DFT results

[r²SCAN+rVV10] dry ice (carbon dioxide): lattice energy UL = 33.3 kJ/mol
[r²SCAN+rVV10] phosphorus(III) oxide [P2_1/m, no. 11]: lattice energy UL = 82.8 kJ/mol